First-principles data

compound	case	functional	remark	result
amorphous WO3	one He atom, at one cell's bottleneck, centred 3.44 Å from the nearest atom of the undisturbed glass, closest contact He to O 3.43 Å	r2SCAN+rVV10	a learned potential made the glass; its cells are open ones, with large voids; the top is approximate, as no saddle converged	length of the hop over the barrier 1.0 Å; largest net move of an atom of the glass in the hop over the barrier 0.0 Å; barrier of that single hop from its shallower side (at coarser settings) 0.00 eV; barrier of that single hop from its deeper side (at coarser settings) 0.00 eV
amorphous In-Ga-Zn oxide (In:Ga:Zn = 4:2:3)	In atom (neighbours O at 2.06, 2.07, 2.11, 2.11 and 2.45 Å; nearest metal Zn at 3.19 Å; 5.25 Å from the defect) at an O vacancy holding one H (charge 0; as H on metal; the missing O was bonded to 3 In and 1 Zn; nearest metals In at 1.9 Å, In at 2.4 Å, Zn at 2.5 Å, In at 2.6 Å and Zn at 3.6 Å)	LAK on r2SCAN geometries	a learned potential made the glass; it may ionize in a larger cell; this form is never the stable one in HSE06	net s spin on the atom (in its PAW sphere) 0.006 electrons; net p spin on the atom (in its PAW sphere) 0.003 electrons; net d spin on the atom (in its PAW sphere) 0.000 electrons